Computed values

compound  space group  system  functional  remark  defect formation energy [eV]
monoclinic Ag-Al compound Ag$_3$Al$_5$  #10  V$_{\mathrm{Al}}^{0}$ (next to 4 Ag and 8 Al), supercell size: 32 atoms, chemical potential limit: Ag-rich  LDA  doubtful: it includes the strain energy of another functional's geometry  0.8
hexagonal Ba-Ag-Bi compound BaAgBi  #187  V$_{\mathrm{Ag}}^{0}$, 24-atom supercell, elemental reference states  PET-MAD-S 1.6 (machine-learned potential)  -  0.3
KAgCdS2  P2/c  neutral S interstitial, 30-atom cell, from the pure elements  LDA  doubtful: it relaxed to a cell whose proportions differ from the given one's by over 8%  0.6
CdZn5S6  R3  neutral Li interstitial, 24-atom cell, from the pure elements  BLYP  doubtful: it includes the strain energy of another functional's geometry  1.1
WMoSeTe3  Pmm2  neutral Te-on-W antisite (next to 6 Te), 24-atom cell, from the pure elements  HSE06  doubtful: it includes the strain energy of another functional's geometry  3.4
HfSn3S6Se2  P3m1  neutral Se-on-S antisite (site 5 of 6), 36-atom cell, from the pure elements  SCAN+rVV10  doubtful: it includes the strain energy of another functional's geometry  0.5
tetragonal Ca-Ni-Cu-Ga compound Ca$_2$Ni$_3$CuGa$_4$  #115  Cu$_{\mathrm{Ni}}^{0}$ (5-fold site), 30-atom supercell, elemental reference states  LDA  doubtful: it includes the strain energy of another functional's geometry  0.2
monoclinic cadmium zinc oxide (CdZn$_5$O$_6$)  #8  V$_{\mathrm{Zn}}^{0}$ (site 2 of 5), 24-atom supercell, elemental reference states  PBEsol  -  5.3
rhombohedral potassium scandium selenide (KScSe$_2$)  #166  Se$_{\mathrm{i}}^{0}$, 28-atom supercell, elemental reference states  PET-MAD-S 1.6 (machine-learned potential)  -  2.0
rhombohedral manganese iron silicide (Mn$_3$FeSi$_4$)  #146  Fe$_{\mathrm{Si}}^{0}$ (next to 1 Fe, 6 Mn and 6 Si), 32-atom supercell, elemental reference states  rSCAN  doubtful: it includes the strain energy of another functional's geometry  1.3
monoclinic magnesium cadmium zinc oxide (Mg$_3$CdZn$_3$O$_7$)  #8  V$_{\mathrm{O}}^{0}$ (site 4 of 7), 28-atom supercell, elemental reference states  MACE-MPA-0 (machine-learned potential)  -  3.7
monoclinic zirconium palladium nickel arsenide (Zr$_3$PdNi$_3$As$_4$)  #6  V$_{\mathrm{As}}^{0}$ (next to 2 Ni, 2 Pd and 3 Zr), 33-atom supercell, elemental reference states  TM  doubtful: it includes the strain energy of another functional's geometry  3.5